Simulation summary

## bismuth manganite [Pc, #7]
r2SCAN+U+rVV10 results
magnetization M: 0.8 μB per atom
experimental value: BiMnO3 (monoclinic perovskite, C2/c): saturation moment per atom 0.72 μB

## GaNa2BO4 [Pc, #7]
r2SCAN meta-GGA results
magnetization M: 0.0 μB per atom

## V2SiS4 [Fd-3m, #227]
r2SCAN meta-GGA results
mean atomic volume: 18 Å3/atom

## ZrAg7F15 [Cm, #8], gap: HSE06, wavelength: 808, thickness: 500
r2SCAN with independent particles and HSE06's gap, at long wavelengths results
static refractive index in the independent-particle approximation: 2.54
long-wavelength birefringence in the independent-particle approximation: 0.599

## lithium zinc silicate [Pc, #7]
DD-r2SCANH with spin-orbit coupling results
minimum direct energy gap less the fundamental gap with the dielectric-dependent hybrid DD-r²SCANH: 0.15 eV

## L12 CoNi3 [Pm-3m]
r2SCAN meta-GGA results
calculated density: 9.20 g/cc
energy above the convex hull of competing phases: 23 meV atom⁻¹
E_coh per atom: 4.66 eV/atom
DOS at E_F: 1.11 per eV per atom

## VMnO4 [Pc, #7]
r2SCAN+U results
magnetization M: 0.7 μB per atom

## Tc3CrYSr3O12 [P1, #1]
r2SCAN+U results
calculated density: 6.14 g/cc
energy above the convex hull of competing phases: 36 meV atom⁻¹

## Mn5S6 [C2/m, #12]
r2SCAN meta-GGA results
highest magnetic moment on any atom: 4.13 μ_B
net magnetization: 0.00 T
spin polarization ratio at the Fermi energy (absolute value): 0.0 %
energy of the lowest non-ferromagnetic order relative to the ferromagnetic state: -22.1 meV per magnetic atom

## CdLiI3 [P3m1, #156]
r2SCAN+rVV10 results
energy cost of exfoliation per unit area (ΔE_exf): 15.9 meV/Å²

## Pt3Ni2Li10Sb5 [C2, #5]
r2SCAN meta-GGA results
formation energy: -0.6 eV/atom

## Co4MgLi3O8 [R-3m, #166]
r2SCAN+U results
remark: the magnetic order is undecided
highest magnetic moment on any atom: 2.60 μ_B
net magnetization: 0.26 T
energy of the lowest non-ferromagnetic order relative to the ferromagnetic state: 0.0 meV per magnetic atom

## AuUSi [P6_3/mmc, #194]
GGA-PBE results
formation energy: -0.2 eV/atom

## MnPbF6 [Fm-3m, #225]
r2SCAN+U results
mean atomic volume: 18 Å3/atom

## Be2Rb2O3 [R-3c, #167]
r2SCAN+rVV10 results
computed band gap: 2.7 eV

## VTa2Ti2C5 [I4/mmm, #139]
r2SCAN meta-GGA results
highest magnetic moment on any atom: 0.68 μ_B
net magnetization: 0.00 T
spin polarization ratio at the Fermi energy (absolute value): 0.0 %
energy of the lowest non-ferromagnetic order relative to the ferromagnetic state: -1 meV per magnetic atom